Calculated properties

HSE06 predicts that Lu on W's site in free-standing monolayer 2H-WS2 (remark: may be a broken-symmetry spin state; such sites, shapes and spins missed their lab check) has a total spin magnetization for charge state -1 of 0.0 μ_B.

HSE06 predicts that V_O–S complex near the a-HfO2/a-SiO2 interface (0.3 Å into the amorphous HfO2 from interface 1) (remark: one site in one model) has a net spin moment of the cell at charge -2 of 0.00 μ_B, a shortest bond distance from the S atom, to a neighbouring Si, charge state -2 of 2.046 Å and a net atomic charge on the S atom from IAO population analysis, charge state -2 of -0.53 e.